Computed values

When restructured clean β-Ga₂O₃(010) after a surface uptake of 10.2 HBr nm⁻² (1.37 nm² cell) is calculated with r2SCAN+rVV10 (remark: a rebuilt layer, which a real surface needn't reach; from a provisional projection), the mean H-O ICOHP for added H bonded to 1 O is -8.92 eV and the mean ICOBI per H–O bond, added H with 1 O neighbours is 0.72. We ran r2SCAN+rVV10 on (1̄11) surface of hydroxylated monoclinic ZrO₂, 4.5 bridging OH groups per nm², following adsorption of 1.5 HCl per nm² (1.33 nm² cell) (remark: a rebuilt layer, which a real surface needn't reach; from a provisional projection) and found that its mean H-O ICOHP for added H bonded to 1 O is -8.78 eV and its mean ICOBI per H–O bond, added H with 1 O neighbours is 0.71. We ran r2SCAN+rVV10 on initially bare anatase TiO2(101), after adsorbing 1.7 HCl per nm² (1.16 nm² cell) (remark: from a provisional projection) and found that its mean H-O ICOHP for added H bonded to 1 O is -9.22 eV and its mean ICOBI per H–O bond, added H with 1 O neighbours is 0.76. When fluorinated wurtzite ZnO(0001), with 5.6 bridging F per nm², after adsorbing 1.8 HF per nm² (1.08 nm² cell) is calculated with r2SCAN+rVV10 (remark: a rebuilt layer, which a real surface needn't reach; from a provisional projection; the polar slab has an unscreened field), the mean H-O ICOHP for added H bonded to 1 O is -9.33 eV and the mean ICOBI per H–O bond, added H with 1 O neighbours is 0.80.